1. Y2TaNbSe8 (C2): r2SCAN alloy formation enthalpy from the C2/c parent compounds YNbSe4 and YTaSe4 -0.141 meV per atom